PET-MAD-S 1.6 (machine-learned potential) run on YScInN3 in P3m1 (remark: without LO-TO splitting) finished: highest Γ-point phonon frequency = 612 1/cm
r²SCAN run on WTi2ReS8 in P-6m2 finished: maximum atom-resolved spin moment = 0.559 Bohr magnetons